DFT results

According to DFT (r2SCAN), Y5Rh2Zn (space group I4/mcm, tetragonal) has a K_0 of 63 GPa.
At the r²SCAN+rVV10 level, TlBiCdBr6 (space group P-31c, trigonal) shows a V_zz at the Cd nucleus of -0.46 ×10²¹ V/m², an asymmetry parameter of the electric field gradient at Cd of 0.00, a V_zz at the Br nucleus of -20.1 ×10²¹ V/m², an asymmetry parameter of the electric field gradient at Br of 0.55, a magnitude of e²qQ/h at the Br site of 150 MHz and a highest NQR transition frequency for Br of 78.9 MHz.
At the DFT (r2SCAN) level, La3WO6Cl3 (space group P6_3/m, hexagonal) shows a mean atoms-in-molecules (AIM) basin volume for La of 17.8 Å^3, a mean atoms-in-molecules (AIM) basin volume for W of 9.1 Å^3, a mean atoms-in-molecules (AIM) basin volume for O of 12.1 Å^3 and a mean atoms-in-molecules (AIM) basin volume for Cl of 25.0 Å^3.
At the DFT (r2SCAN) level, Li3PuTi2Se6 (space group C2/m, monoclinic) shows a magnetic moment per atom of 0.6 μB per atom.